Computed values

[hybrid DFT (HSE06)] Mg₂Al₃B₁₀ (P6/mmm, #191), Ag incorporated on the Mg sublattice (AgMg), 12.5% Ag doping (remark: doubtful: differences from other cells or methods may come from unequal k-meshes, smearings or other settings): D(E) averaged from about 0.4 eV below to about 0.4 eV above EF = 0.088 states/eV per atom
[v2-sregTM] NbW₆ (C2/m, #12): D(E) averaged from about 0.4 eV below to about 0.4 eV above EF = 0.400 states/eV per atom
[TM] La2Ru2Al (C2/c): D(E) averaged from about 0.4 eV below to about 0.4 eV above EF = 0.678 states/eV per atom
[hybrid DFT (HSE06)] Zr₄AuGa (P4/mcc, #124), neutral Au self-interstitial (Auᵢ), 24 atoms per supercell: D(E) averaged from about 0.4 eV below to about 0.4 eV above EF = 0.782 states/eV per atom
[DFT (r2SCAN)] Mg2PdGa8 (P4/mmm), neutral Ga vacancy (site 2 of 3), 33-atom cell: D(E) averaged from about 0.4 eV below to about 0.4 eV above EF = 0.331 states/eV per atom
[DFT (PBEsol)] LaIr3Pt2 (P6/mmm), Co substituting for Pt, 1 in 12: D(E) averaged from about 0.4 eV below to about 0.4 eV above EF = 0.880 states/eV per atom, spin polarisation of the electronic states near the Fermi level = -5.39 %, total spin magnetic moment of the cell = 0.918 μB, maximum local spin moment = 0.962 μB
[DFT (r2SCAN)] TiGa (P-1, #2), neutral Ga self-interstitial (Gaᵢ), 32 atoms per supercell: D(E) averaged from about 0.4 eV below to about 0.4 eV above EF = 0.665 states/eV per atom
[r2SCAN+SOC] TaNb2WCo12 (P3m1): D(E) averaged from about 0.4 eV below to about 0.4 eV above EF = 0.844 states/eV per atom
[DFT (PBEsol)] Zr4Zn3Al (P4/mmm): D(E) averaged from about 0.4 eV below to about 0.4 eV above EF = 0.737 states/eV per atom
[DFT (PBEsol)] MgTi₂Pd₄Zn (R-3m, #166), neutral missing Ti atom (VTi), 32 atoms per supercell: D(E) averaged from about 0.4 eV below to about 0.4 eV above EF = 0.822 states/eV per atom
[DFT (r2SCAN)] NbPd₃ (P6₃/mmc, #194): D(E) averaged from about 0.4 eV below to about 0.4 eV above EF = 0.521 states/eV per atom, G_VRH = 86.35 GPa, isotropic Young's modulus in the Voigt–Reuss–Hill (VRH) scheme = 228.3 GPa, C11 = 366.3 GPa, C12 = 152.7 GPa, C13 = 134.4 GPa
[r2SCAN+SOC] Pt7Cu5 (Pmm2): D(E) averaged from about 0.4 eV below to about 0.4 eV above EF = 0.699 states/eV per atom